DFT results

At the LAK on r²SCAN geometries level, a Zn atom (bonded to 5 O; 3.26 Å from the defect) at interstitial H (charge -1; as H on metal; nearest metals Zn at 1.7 Å, In at 1.8 Å, Ga at 2.5 Å, Zn at 3.3 Å and Zn at 3.3 Å) in amorphous InGaZnO₄ cooled from the melt at 270 K/ps (remark: such values missed their lab check; a learned potential made the glass; usually not the lowest form at this charge) shows a ⁶⁷Zn quadrupolar coupling constant C_Q of 10.6 MHz.